[r2SCAN molecular dynamics] Si(100)-2×1 fully covered by Cl-Si-Si-Cl dimers, one impact of a neutral 50 eV Ar atom, incident at 55° from the normal, on a line that passes 0.91 Å from Cl 1.9 Å above the top and 1.65 Å from Si 1.2 Å below the top, slab at 0 K, depths below the host's highest atom, negative above it (remark: one trajectory, not a mean): shortest projectile–atom distance in the 344.4 fs snapshot = 4.16 Å